compound & case & functional & remark & result \\
\hline
+2 charged peroxide defect (self-trapped holes) in amorphous InGaZnO$_4$ with a low density of 5.53 g cm⁻³ & on atoms within a few Å of an O site at the VBM, initially bonded to Zn (1.89 Å), Zn (1.91 Å) and In (2.13 Å) & HISS & a learned potential made the glass; not checked against measurements, and a related check on crystals missed; a single hole may be bound too weakly; one site in one model & effective correlation energy U 0.20 eV \\
C vacancy near the interface of SiO2 on 4H-SiC(11-20) & 4H-SiC region, 2.2 Å from interface no. 2, 4 Si in the site's first coordination shell & TASK & one site in one model; the defect moves or rebonds away from this site; the same calculation in HSE06 missed its lab check & effective correlation energy U (charge +1) 1.97 eV \\